Within a calculation of masses (PBEsol's bands fitted to HSE06's, without spin-orbit coupling), As2 Ge2 Mg1 S2 [#166] is found to have an assured electron density-of-states effective mass (HSE06) of 1.26 m0 and a HSE06-calculated limited DOS effective mass of electrons of 1.26 m0.
Within a calculation of masses (PBEsol's bands fitted to HSE06's, with spin-orbit coupling), I1 In1 [#63] is found to have an assured electron density-of-states effective mass (HSE06) of 0.39 m0.